- Be$_{3}$Hg$_{5}$S$_{7}$Se in P3m1: B3LYP computed minimum direct band gap 0.537 eV
- Tl$_{5}$Sn$_{3}$ in P4/mmm: hybrid DFT (HSE06) (remark: doubtful: it relaxed to a cell whose proportions differ from the given one's by over 8%) computed VBM–CBM gap 0.00 eV
- CuGe$_{2}$As$_{3}$ in Cc: DFT (r2SCAN) computed VBM–CBM gap 0.00 eV
- TiSnPtTe$_{6}$ in Cm, -2.4% biaxial strain in the (010) plane: r²SCAN+rVV10 maximum first-shell Sn–neighbour separation r$_{max}$ 2.930 Å, ε$_{zz}$ (z normal to the (010) plane) 1.133 %
- NiVO$_{4}$ in C2/m: DFT (r2SCAN) V/N 10.9 A^3/atom
- MoTa$_{2}$Se$_{3}$Te$_{3}$ in P3m1: rev-vdW-DF2 DOS near E$_{F}$ (about ±0.2 eV) 0.547 states/eV per atom
- MnGe$_{3}$S$_{4}$ in Pmmm: DFT (PBEsol) (remark: not the ground state) net spin moment 0.62 Bohr magnetons per atom
- HfPd$_{3}$Te$_{2}$Se$_{6}$ in P1: PET-OMAD-S (machine-learned potential) arithmetic mean of the Voigt and Reuss shear moduli 17.60 GPa, Hill-averaged Young's modulus 47.34 GPa, Poisson's ratio ν$_{H}$ in the Hill approximation 0.345, longitudinal sound velocity v$_{l}$ (polycrystalline) 3.078 km/s, speed of sound (shear waves, polycrystal) 1.498 km/s, Debye temperature from elastic constants 179.8 K
- ZrPd$_{5}$Zn in P4/mmm: DFT (r2SCAN) (remark: doubtful) elastic stiffness coefficient c$_{33}$ 195.9 GPa
- W$_{2}$Mo$_{2}$NbCrC$_{6}$ in Cm, -1.2% biaxial strain in the (001) plane: TASK DOS near E$_{F}$ (about ±0.4 eV) 0.312 states/eV per atom
- Na$_{3}$CrH$_{6}$ in C2/m: DFT (r2SCAN) V/N 11.1 A^3/atom
- Sr$_{2}$Pt$_{4}$AgSb$_{3}$ in P$\bar{4}$m2, -3% uniaxial strain along [001]: rVV10 (remark: doubtful) DOS near E$_{F}$ (about ±0.2 eV) 0.376 states/eV per atom
- Ag4Sn in C2/m, +3.6% biaxial strain in the (100) plane: DFT (r2SCAN) V/N 18.7 A^3/atom
- EuAuBi in P6$_{3}$/mmc, on the lattice of EuCuBi: DFT (PBEsol) (remark: doubtful: the average over energy may be far from the value at the Fermi level itself, and can even change the other way) DOS near E$_{F}$ (about ±0.2 eV) 1.149 states/eV per atom, spin polarisation in the vicinity of the Fermi level 95.92 %
- Fe$_{3}$Co$_{2}$Pt in P$\bar{3}$m1, on the lattice of Fe3Co2Ni: WC DOS near E$_{F}$ (about ±0.2 eV) 1.109 states/eV per atom, spin polarisation in the vicinity of the Fermi level -74.31 %, largest local magnetic moment (spin contribution) 2.684 Bohr magnetons
- SrPd$_{6}$Bi in Cmmm: DFT (r2SCAN) DOS near E$_{F}$ (about ±0.4 eV) 0.397 states/eV per atom